Computed values

| formula | space group | system | theory | remark | result |
|---|---|---|---|---|---|
| α-Al2O3 | - | Ca_Al-Ge_Al, charge -1, spin 1/2, about C3 symmetry, nucleus: Ge with 6 O at 2.02 to 2.05 Å, part of the defect and with the most spin | DFT-HSE06 | this charge is never the stable one; the isotropic part lacks core polarization | ⁷³Ge Fermi contact hyperfine interaction -1603 MHz; ⁷³Ge axial hyperfine parameter b (defined by A∥ = a + 2b) -2.14 MHz |
| wurtzite Al0.75Sc0.25N with Mg on 8.33% of the cation sites and Si on 8.33% of the cation sites | - | stress-free, one quasi-random Al28Sc12Si4Mg4N48 cell, uniform polarization reversal through the layered hexagonal structure | DFT-r2SCAN | not checked against measurements | polarization reversal barrier 137.8 meV per formula unit; ΔE between final and initial polarization states, E_final − E_initial, with dopants kept on their original sites 13.6 meV per formula unit; spontaneous polarisation along c, taken as half the switched charge 115.4 μC/cm² |
| one adsorbed chromium atom on a dimerized Si(100)-(2×1) surface whose dimer atoms each carry a single chlorine atom | - | - | transition-state theory on PBEsol with r2SCAN+rVV10's prefactor | the same calculation in r2SCAN+rVV10 missed its lab check on barriers; the adatom is metastable, as it's lower once it enters or rearranges the surface | jump rate per path along the easiest diffusion direction at 25 °C 6.3e+09 s⁻¹; jump rate per path along the easiest diffusion direction at 100 °C 1.7e+10 s⁻¹ |
| isolated Ni(ads) at step B (triangular microfacet) of Au(111) | - | - | transition-state theory on r2SCAN+rVV10 | this method missed its lab check on barriers; the adatom is metastable, as it's lower once it enters or rearranges the surface | hop frequency per pathway along the bottom of the step at 25 °C 1.9e+07 s⁻¹; hop frequency per pathway along the bottom of the step at 100 °C 2e+08 s⁻¹; hop frequency per pathway along the bottom of the step at 250 °C 2.9e+09 s⁻¹; hop frequency per pathway along the bottom of the step at 400 °C 1.3e+10 s⁻¹ |
| single Mo adatom on monolayer WS2 under 1.5% of biaxial tension | - | - | transition-state theory on r2SCAN+rVV10 | this method missed its lab check on barriers; the adatom is metastable, as it's lower once it enters or rearranges the surface; functionals disagree on its spin; only a scale, as the barrier is under 3 kT | jump rate per path along the easiest diffusion direction at 250 °C 2.2e+11 s⁻¹; jump rate per path along the easiest diffusion direction at 400 °C 3.6e+11 s⁻¹ |
| amorphous InZnO_x (In/Zn = 1/3) | - | Zn atom (bonded to 4 O; 3.90 Å from the defect) (the higher in coupling of 2 such) at an O vacancy with one H 3.5 Å away (charge -1; as H on metal; the missing O was bonded to 1 In and 3 Zn; the metals nearest to the vacant site are Zn at 1.5 Å, Zn at 2.0 Å, Zn at 2.1 Å, In at 2.1 Å and In at 3.5 Å) | LAK on r2SCAN geometries | such values missed their lab check; a learned potential made the glass; it may ionize in a larger cell; metals trap two of the electrons, and in HSE06 such forms are almost never as stable as charge +1 | nuclear quadrupole coupling constant C_Q of ⁶⁷Zn 20.9 MHz |
| ordered Sc0.125Al0.875N | Cm, No. 8 | Au_Al center, ordered compound, not a random alloy, Wyckoff site 2a, 4 × N at d_avg = 1.91 Å | DFT-r2SCAN | - | minimum Au–N interatomic distance in charge state +1 2.12 Å; Au dopant offset from the lattice site at q = +1 0.32 Å; minimum Au–N interatomic distance in charge state -1 2.18 Å; Au dopant offset from the lattice site at q = -1 0.15 Å; minimum Au–N interatomic distance in charge state -2 2.25 Å; Au dopant offset from the lattice site at q = -2 0.23 Å |
| the reaction CH3* → CH2* + H* on Ru/Si-terminated CsCl-type RuSi(110) precovered with 8.2 CH3 per nm² | - | 0.97 nm² cell | r2SCAN+rVV10//rev-vdW-DF2 | not checked against measurements; the surface itself rearranges; the layer rearranges into a higher form than its reference, and a lower one may exist | ΔE of reaction with adsorbates at infinite separation -0.02 eV |
| MoSi2(10-11) surface reaction CH3CH2CH2CH* → CH3CH2CH2C* + H* (hexagonal crystal structure, Si-terminated slab) | - | - | optB88-vdW//rev-vdW-DF2 | not checked against measurements | ΔE of reaction with adsorbates at infinite separation 0.16 eV |
| Mn/Ru(0001) (single adatom, 1.5% biaxial compression) | - | - | transition-state theory on r2SCAN+rVV10 | not checked against measurements; only a scale, as the barrier is under 3 kT | jump rate per path along the easiest diffusion direction at 250 °C 1.1e+11 s⁻¹; jump rate per path along the easiest diffusion direction at 400 °C 2.1e+11 s⁻¹ |
| Pt-Al compound PtAl2 | Fm-3m, No. 225 | Re_Pt center, element-rich limits at μi = μi(pure element) or where a vacancy formation energy reaches zero, other compounds neglected | RPBE on r2SCAN geometries | not checked against measurements | solution energy of Re under Pt-rich conditions, relative to bulk Re 3.37 eV; solution energy of Re under Al-rich conditions, relative to bulk Re 0.74 eV |
| gas-phase abstraction Cu(hfac)(vtms) + CH3 → Cu(Si(CH2)(CH3)2(CHCH2))(hfac) + CH4 | - | hfac: hexafluoroacetylacetonate, vtms: vinyltrimethylsilane, SiC5H12 | ωB97X-D3(BJ) | - | ΔS of reaction at 1 bar and 298 K -2.6 J/(mol K); vibrational zero-point term in ΔrH 7.0 kJ mol⁻¹ |